Computed values

r2SCAN+rVV10 run on slab model of the antipolar orthorhombic Pbca Hf0.5Zr0.5O2 (001) surface (free-standing, 6 cation layers), planes indexed in a 10.0 × 5.2 × 5.1 Å lattice, alternating hafnium and zirconium planes, NH replacing oxygen at 2 site(s) per 53 Å² on each face (remark: the same calculation in HSE06 missed its lab check; sensitive to the arrangement of H; the k-mesh can miss a band edge) finished: ionisation energy (from the bulk band edge, mean of both faces) = 7.14 eV
optB86b-vdW on r2SCAN geometries run on ScAl (space group Pm-3m), lithium diffusion via vacancies, substitutional on the Sc site, paired with a Sc vacancy, chemical potentials limited by the elemental phases or spontaneous vacancy formation, competing compounds neglected (remark: the same calculation in r2SCAN missed its lab check; the whole cell distorts, so it may depend on the cell's size; an upper bound; diffusion in real samples may be far faster) finished: activation energy of diffusion with equilibrium vacancies (Sc-rich) = 2.79 eV, activation energy of diffusion with equilibrium vacancies (Al-rich) = 1.84 eV
RPBE//r2SCAN+rVV10 run on bare p(2×2) reconstruction of Ge(100), dimers buckled, reaction BCl3 → BCl2* + Cl* (dissociative adsorption), A = 1.28 nm² per surface cell (remark: r2SCAN+rVV10 missed its lab check on barriers; a barrierless path may exist) finished: activation barrier (from the adsorbed state) = -0.02 eV, transition-state energy (relative to the separated reactants) = -0.06 eV, reverse barrier = 0.39 eV
HSE06 ΔSCF run on monoclinic HfO2(001) film on an amorphous SiO2 substrate, Hf atom (bonded to 6 O at 1.93 to 2.23 Å and 1 H at 2.10 Å; bonded to the added H; 1.3 Å into the monoclinic HfO2 from the interface) at interstitial H (charge -1; 0.5 Å into the amorphous SiO2 from the interface) in a stack (remark: atoms' shifts narrowly missed their lab check; one small model of the interface; the frozen core made Hf's shifts 21% too large in test molecules) finished: core-level Hf 4f binding-energy shift (relative to the mean line inside the monoclinic HfO2 without the defect) = -0.48 eV
HSE06 on r2SCAN geometries run on a-In-Zn-O (cation ratio In:Zn = 1:3), Zn atom (bonded to 4 O at 1.93 to 2.06 Å), defect-free quenched configuration #5 (remark: such values missed their lab check; a learned potential made the glass) finished: quadrupole coupling C_Q of ⁶⁷Zn = 29.6 MHz
LDA run on CuInP2S6-type monolayer of CuGaP2S6 at the transition state of uniform polarization reversal, polar form with dipole up, applied vertical field D/ε0, positive upward, atoms fixed (remark: not checked against measurements) finished: energy relative to its polar form at -2 V/nm = 151.42 meV per 10-atom cell, energy relative to its polar form at -1 V/nm = 158.39 meV per 10-atom cell, energy relative to its polar form at -0.4 V/nm = 162.65 meV per 10-atom cell, energy relative to its polar form at 0 V/nm = 165.51 meV per 10-atom cell, energy relative to its polar form at 0.4 V/nm = 168.40 meV per 10-atom cell, energy relative to its polar form at 1 V/nm = 172.77 meV per 10-atom cell
HSE06 on r2SCAN geometries run on a-In-Zn-O (cation ratio In:Zn = 1:1), O atom (bonded to 1 In and 2 Zn; 3.98 Å from the defect) at an O vacancy (charge +2; the missing O was bonded to 1 In and 2 Zn; nearest metals Zn at 2.0 Å, In at 2.1 Å, Zn at 2.4 Å, Zn at 3.4 Å and Zn at 3.4 Å) (remark: such values missed their lab check; a learned potential made the glass; includes a lasting rearrangement of the glass) finished: quadrupole coupling C_Q of ¹⁷O = 5.56 MHz
r2SCAN run on interstitial B at the coincidence interface of tetragonal MoSi2(110) with β-Si3N4(0001), most stable interstitial site, one solute atom per 0.53 nm², matched at 3:1 surface cells, rotated by 29.9°, Si3N4 strained by 3.1% and 2.8% (remark: not checked against measurements; an idealized interface, with no sites tried inside the Si3N4) finished: segregation energy from an interstitial site in bulk MoSi2 (negative if bound) = -2.95 eV
HSE06+D3(BJ)//r2SCAN+rVV10 run on In4 adsorbed on single-layer 1T-SnS2, adsorbed without reacting with the surface (remark: the same calculation in r2SCAN+rVV10 missed its lab check; the program warned about an electronic state) finished: energy of the heaped or upright form less the flat-lying form = 0.28 eV
ωB97X-D3(BJ) run on gaseous CrCp(NH2)⁻, sextet, anion of: amido(cyclopentadienyl)chromium finished: zero-point energy = 2.857 eV
DD-r2SCAN run on β-silicon nitride, complex formed by a titanium-on-silicon substitution and a phosphorus-on-silicon substitution (Ti_Si–P_Si), ground-state configuration in each charge state (remark: not checked against measurements) finished: transition level above valence band (0/-2) = 5.01 eV, pressure coefficient of the transition level's height above the valence band (0/-2) = 16 meV/GPa, pressure coefficient of the transition level's depth below the conduction band (0/-2) = -2 meV/GPa
B3LYP-D4/C-PCM run on the sixth intermediate in the aqueous oxidation of the Si-Si bond of SiF3-SiF3 (a cluster model of silicon) by H2O2, 3 further explicit waters, etchant at 1 mol/L, multistep oxidation; at this point: adduct finished: Si-Si distance (bond to the leaving group) = 2.393 Å, Si-O distance (new bond) = 1.701 Å, angle between the new bond and the bond to the leaving group = 77 degrees
HSE06 run on IGZO (space group P2/m), complex formed by zinc on the gallium site and a nitrogen-on-oxygen substitution (Zn_Ga–N_O), ordered cations, at the O site with nearest neighbours 2 Ga + 2 Zn (d_avg = 2.03 Å), spin moment 1 μB in the -1 charge state and 0 μB in the -2 charge state (remark: the pair isn't bound at some charges; such values missed their lab check) finished: relaxation energy (charge -1, from the geometry of charge -2) = 1.08 eV, Huang Rhys factor (charge -1, from the geometry of charge -2) = 48, effective phonon energy (charge -1, along the -1/-2 configuration coordinate) = 18 meV, relaxation energy (charge -2, from the geometry of charge -1) = 1.23 eV, Huang Rhys factor (charge -2, from the geometry of charge -1) = 47, effective phonon energy (charge -2, along the -1/-2 configuration coordinate) = 23 meV
harmonic transition-state theory on RPBE//rev-vdW-DF2 run on cyclo[CH(SiH)CHCHCHCH](ads) → cyclo[CH(Si)CHCHCHCH](ads) + H(ads) on Ni/Si-terminated NiSi(010), axes ordered b < a < c finished: log10 of the backward rate constant in s⁻¹ (300 °C, per site at unit coverages) = 8.7
RPBE//r2SCAN+rVV10 run on fluorinated β-Ga2O3(010) with 11.6 F/nm², ligand transfer F* + AlCl(CH3)2 → Cl* + AlF(CH3)2, which hands Cl to a top Ga atom (originally bonded to 3 F and 2 O; already with 1 Cl in place of as many F), surface area of 1.37 nm² per cell (remark: not checked against measurements; other bonds change too; the ligand ends on another atom; the surface is metastable, as it has a lower form) finished: reaction energy (from the most strongly bound state found to the separated products) = 0.77 eV
r2SCAN run on a-Ga-Zn-O (cation ratio Ga:Zn = 5:1), Ga atom (bonded to 4 O at 1.85 to 1.95 Å), defect-free quenched configuration #5 (remark: such values missed their lab check; a learned potential made the glass) finished: quadrupole coupling C_Q of ⁷¹Ga = 29.4 MHz, field-gradient asymmetry η = 0.55
r2SCAN run on rock-salt magnesium oxide, complex formed by a boron-on-magnesium substitution and an aluminum-on-magnesium substitution (B_Mg–Al_Mg), charge +2, Cs symmetry, local vibrational mode: the 3rd highest of 4, mostly of atoms other than the defect's B and Al (remark: its lab check passed, but had no case like this) finished: harmonic wavenumber = 863 cm-1, harmonic wavenumber (78-site cell, one k-point) = 861 cm-1, harmonic wavenumber (¹⁰B in place of ¹¹B at the defect's B) = 866 cm-1
PBEsol on r2SCAN geometries run on dititanium nitride (space group P4_2/mnm), niobium diffusion via vacancies, substitutional on the Ti site, paired with V_Ti (remark: not checked against measurements) finished: solute-vacancy binding energy (positive if they attract) = 0.18 eV
B2GP-PLYP-D3(BJ)//ωB97X-D3(BJ) run on the gas-phase dissociative electron attachment e⁻ + IrCp(vtms) → Ir(vtms) + Cp⁻, vtms: vinyltrimethylsilane (remark: not checked against measurements) finished: thermochemical threshold energy at 0 K = 2.63 eV
HSE06 ΔSCF on r2SCAN+rVV10 geometries run on a-SiO2 capped with 2.1 trimethylsiloxy and 2.1 OH groups per nm², C atom (in C2H4O; bonded to 3 H and C) of reacted MeCHO (turned into C3H7O (with CH3 from the slab, on Si)), adsorption density 0.69 nm⁻² (remark: not checked against measurements; one small patch, and a learned potential made the glass; the surface is metastable, as it has a lower form; other products may be lower) finished: core-level C 1s binding-energy shift (relative to C bonded to 3 H and C in gaseous MeCHO) = -1.72 eV
LDA run on perovskite BaZrO3 with 1 Al for Zr and 1 interstitial H in 8 formula units, lowest arrangement found, stress-free, space group P1, pseudocubic axes a ≤ b ≤ c, single domain at 0 K and fixed strain (remark: not checked against measurements; functionals disagree on whether it's polar; the cell is polar, so this may be a frozen ferroelectric's response) finished: permittivity between fields of ±1 MV/cm (along c) = 46.7, polarization induced by 1 MV/cm (along c, in the stiffer sense) = 3.92 μC/cm², energy density stored at 1 MV/cm (along c, in the stiffer sense) = 1.94 J/cm³, polarization induced by 1 MV/cm (along c, in the softer sense) = 4.17 μC/cm², energy density stored at 1 MV/cm (along c, in the softer sense) = 2.12 J/cm³
r2SCAN run on c-SrTiO3:Y (Pm-3m) with Y_Sr on 6.25% of Sr sites, 1.0×10²¹ cm⁻³, periodic array of neutral dopants, at the undoped r2SCAN lattice, site symmetry m-3m (remark: not checked against measurements; forms that distort the whole host were lower) finished: mean nearest-neighbor distance of Y = 2.682 Å, displacement of Y from the lattice site = 0.00 Å, mean nearest-neighbor distance of the replaced atom in the undoped host = 2.762 Å
HSE06 run on wurtzite aluminum nitride (space group P6_3mc), complex formed by a scandium-on-aluminum substitution and a sulfur-on-nitrogen substitution (Sc_Al–S_N), charge 0, spin 1/2, about Cs symmetry, nucleus: Al with 3 N at 1.85 to 1.87 Å and 1 S at 2.19 Å, 3.8 Å from the atom with the most spin (remark: the isotropic part lacks core polarization) finished: principal ²⁷Al hyperfine value (smallest in size) = 49.3 MHz, principal ²⁷Al hyperfine value (middle in size) = 49.4 MHz, principal ²⁷Al hyperfine value (largest in size) = 59.6 MHz
r2SCAN run on a-In-Ga-O (cation ratio In:Ga = 3:1), O atom (bonded to 4 In; 3.53 Å from the defect) at an O vacancy holding two H (charge +2; as one H on metal and a hydroxyl; the missing O was bonded to 3 In and 1 Ga; nearest metals Ga at 2.0 Å, In at 2.1 Å, In at 2.2 Å, In at 2.4 Å and In at 3.6 Å) (remark: such values missed their lab check; a learned potential made the glass) finished: quadrupole coupling C_Q of ¹⁷O = -1.68 MHz, field-gradient asymmetry η = 0.28